Formula	Space group	Theory	Result
Ni4IrPd	#123	DFT (r2SCAN)	resistivity times mean free path along worst axis 9.50 ×10⁻¹⁶ Ω m²; spin polarisation of current 20 %
Cu3HfTe4	#215	r2SCAN+rVV10	states at the Fermi level 0.68 per eV per atom
C10H24AlNO	P-1	r2SCAN+rVV10	mean Bader charge (N) -0.59 e; mean Bader charge (H) 0.00 e; mean Bader charge (Al) 2.40 e; mean Bader charge (C) -0.06 e; mean Bader charge (O) -1.15 e
Hf2Ni6Ge	#164	DFT (r2SCAN)	colour CIELAB (L*) 82; colour CIELAB (a*) -2; colour CIELAB (b*) 5; colour CIELAB (C*) 5
TaPdSe5	Cmcm	r2SCAN+rVV10	volume 22.6 Å³ per atom
Tl3SrZn2F9	#164	DFT (r2SCAN)	quadrupole coupling size (Zn) 2.63 MHz; highest NQR line (Zn) 0.788 MHz
Cs4RbBr5	#139	r2SCAN+rVV10	field gradient Vzz (Rb) -1.18 ×10²¹ V/m²; field gradient's asymmetry (Rb) 0.00; quadrupole coupling size (Rb) 3.81 MHz; highest NQR line (Rb) 1.90 MHz
Ga2GeSe6	#15	r2SCAN+rVV10	electrons per atom (filled shells, Ga 4s) 1.1; band centre from the valence band top (filled shells, Ga 4s) -6.93 eV; electrons per atom (filled shells, Ga 4p) 1.7; electrons per atom (filled shells, Ge 4s) 1.3; band centre from the valence band top (filled shells, Ge 4s) -9.25 eV; electrons per atom (filled shells, Ge 4p) 2.2